First-principles data

Formula & System & Theory & Remark & O 1s BE (vs. E$_{vac}$ of the adsorbate-free surface, one-point calibration to experiment) [eV] & XPS chemical shift of O 1s from the substrate component [eV] \\
\hline
(101) surface of α-cristobalite SiO$_{2}$ with a single-silanol density of 4.9 nm⁻² & O atom (in C12H15HfO; bonded to H and Hf; accepting 2 H bonds from O) of the adsorbed product of the step O-Hf(MeCp)2(OMe)* + H2O → O-Hf(MeCp)2(OH)* + MeOH (earlier: Hf(MeCp)2Me(OMe) binds at O-H and loses Me as CH4), θ = 0.61 nm⁻² & HSE06 ΔSCF on r2SCAN+rVV10 geometries & its lab check passed, but had no case like this; the product may have lower forms & 537.41 & -0.54 \\